{"compound": "Hf2MnCo3", "space_group": "R-3m", "method": "r²SCAN", "density of states within about 0.4 eV of the Fermi level [states/eV per atom]": 0.764, "spin polarisation near the Fermi level [%]": -31.96, "largest spin moment on one atom [μB]": 2.845}
{"compound": "Sc4S3", "space_group": "Cmmm", "method": "DFT-LDA", "density of states within about 0.4 eV of the Fermi level [states/eV per atom]": 0.571}
{"compound": "Sr2ScPd7P3", "space_group": "I-4m2", "method": "vdW-DF3-opt2", "density of states within about 0.4 eV of the Fermi level [states/eV per atom]": 0.416}
{"compound": "rock-salt HfC", "space_group": "Fm-3m", "method": "PBEsol+U", "density of states within about 0.4 eV of the Fermi level [states/eV per atom]": 0.142}
{"compound": "Ca2Au3Zn6", "space_group": "P31m", "system": "neutral Au_i center, periodic cell with 33 atoms", "method": "HSE", "density of states within about 0.4 eV of the Fermi level [states/eV per atom]": 0.331}
{"compound": "Nb2WVS8", "space_group": "Pmm2", "system": "neutral Vac_S center (site 1 of 4), periodic cell with 24 atoms", "method": "SCAN+rVV10", "density of states within about 0.4 eV of the Fermi level [states/eV per atom]": 0.505}
{"compound": "Pb", "space_group": "I4_1/amd", "method": "HSE", "remark": "doubtful: the k-mesh, or the interpolation on it, may be too coarse", "density of states within about 0.4 eV of the Fermi level [states/eV per atom]": 0.570}
{"compound": "SrScP", "space_group": "P4/nmm", "system": "Cl_P center, 1 out of 8", "method": "DFT-LDA", "density of states within about 0.4 eV of the Fermi level [states/eV per atom]": 0.946}
{"compound": "NiZnAs", "space_group": "F-43m", "method": "HISS", "density of states within about 0.4 eV of the Fermi level [states/eV per atom]": 0.317}
{"compound": "BaPdSi", "space_group": "P213", "system": "Ge substituting for Si, 1 in 8", "method": "r²SCAN", "density of states within about 0.4 eV of the Fermi level [states/eV per atom]": 0.314}
{"compound": "V3Mo3Sb2", "space_group": "R32", "system": "W_Mo center, 1 out of 12", "method": "DFT-LDA", "density of states within about 0.4 eV of the Fermi level [states/eV per atom]": 0.643}
{"compound": "L12 Ni3Fe", "space_group": "Pm-3m", "system": "Al_Fe center, 1 out of 8", "method": "GGA-PBEsol", "density of states within about 0.4 eV of the Fermi level [states/eV per atom]": 0.840, "spin polarisation near the Fermi level [%]": -53.06, "net spin moment of the cell [μB]": 33.02, "largest spin moment on one atom [μB]": 2.856}
{"compound": "HfZrAsP", "space_group": "P-6m2", "system": "Se_P center, 1 out of 8", "method": "HSE", "density of states within about 0.4 eV of the Fermi level [states/eV per atom]": 0.241}
{"compound": "Ta3Nb2", "space_group": "I4/mmm", "method": "r²SCAN", "density of states within about 0.4 eV of the Fermi level [states/eV per atom]": 1.325}
{"compound": "PtAuAl2", "space_group": "P2_1/c", "method": "GGA-PBEsol", "remark": "doubtful: it relaxed to a cell whose proportions differ from the given one's by over 8%", "density of states within about 0.4 eV of the Fermi level [states/eV per atom]": 0.235}
{"compound": "MoAs2", "space_group": "C2/m", "system": "Ca_Mo center, 1 out of 12", "method": "HSE", "density of states within about 0.4 eV of the Fermi level [states/eV per atom]": 0.221}
{"compound": "MoP", "space_group": "P3m1", "system": "Y substituting for Mo, 1 in 18", "method": "r2SCAN+SOC", "density of states within about 0.4 eV of the Fermi level [states/eV per atom]": 0.405}
{"compound": "Y2Zn4GaAl3", "space_group": "P-4m2", "system": "neutral Y_i center, periodic cell with 30 atoms", "method": "HISS", "density of states within about 0.4 eV of the Fermi level [states/eV per atom]": 0.243}
{"compound": "Si3C", "space_group": "P-3m1", "method": "OFR2", "density of states within about 0.4 eV of the Fermi level [states/eV per atom]": 0.176}
{"compound": "SrCo2Ga3", "space_group": "Cmcm", "method": "r2SCAN+rVV10", "density of states within about 0.4 eV of the Fermi level [states/eV per atom]": 0.685}
{"compound": "Zr3Ti2Ir3", "space_group": "P63/mcm", "system": "neutral Ti-on-Ir antisite, 32-atom cell", "method": "vdW-DF3-opt1", "density of states within about 0.4 eV of the Fermi level [states/eV per atom]": 1.066}
{"compound": "Zr3Se4Te2", "system": "sheet", "method": "GGA-PBEsol", "density of states within about 0.4 eV of the Fermi level [states/eV per atom]": 0.200}
{"compound": "Pd15CuIn4", "space_group": "P4/mmm", "system": "neutral N interstitial, 40-atom cell", "method": "GGA-PBEsol", "density of states within about 0.4 eV of the Fermi level [states/eV per atom]": 0.755}
{"compound": "Ti2CoNi2Si10", "space_group": "R-3m", "method": "r²SCAN", "density of states within about 0.4 eV of the Fermi level [states/eV per atom]": 0.276}
{"compound": "In3Al3N2As4", "space_group": "P3m1", "system": "neutral V_Al center (site 1 of 3), periodic cell with 36 atoms", "method": "GGA-PBEsol", "density of states within about 0.4 eV of the Fermi level [states/eV per atom]": 0.239}
{"compound": "YCu4Ga6", "space_group": "P-6m2", "system": "Si_Ga center (12-fold site), 5.56% Si substitution", "method": "r²SCAN", "density of states within about 0.4 eV of the Fermi level [states/eV per atom]": 0.298}
{"compound": "6H-BaRuO3", "space_group": "P63/mmc", "system": "Sn substituting for Ru (site 2 of 2), 1 in 6", "method": "GGA-PBEsol", "density of states within about 0.4 eV of the Fermi level [states/eV per atom]": 0.618}
{"compound": "CaAu2GaAl", "space_group": "P4/nmm", "system": "neutral V_Ga center, periodic cell with 30 atoms", "method": "r2SCAN+D3(BJ)", "density of states within about 0.4 eV of the Fermi level [states/eV per atom]": 0.411}
{"compound": "Hf4SiC2", "space_group": "P2_1/m", "method": "HSE", "density of states within about 0.4 eV of the Fermi level [states/eV per atom]": 0.297}
{"compound": "YB6", "space_group": "Pm-3m", "system": "N_B center, 1 out of 48", "method": "DFT-LDA", "density of states within about 0.4 eV of the Fermi level [states/eV per atom]": 0.141}
{"compound": "Cu3AsS4", "space_group": "P-43m", "system": "Si_As center, 1 out of 4", "method": "r²SCAN", "density of states within about 0.4 eV of the Fermi level [states/eV per atom]": 0.399}
{"compound": "HfCu4Zn4", "space_group": "I4/mmm", "system": "Ga_Zn center, 1 out of 12", "method": "HSE", "density of states within about 0.4 eV of the Fermi level [states/eV per atom]": 0.266}